According to PBEsol, the (01-12) surface of Nb4CN3 (space group P3m1) has a surface energy of 2.05 J/m².